Calculated properties

With rev-vdW-DF2, we obtain for platinum disulphide (PtS2) (P63mc) (+1.6% biaxial (0001) strain at constant perpendicular cell length) a computed band-gap energy of 0.65 eV. When unstrained PtS2 (P-3m1) is measured, the band gap is 0.95 eV.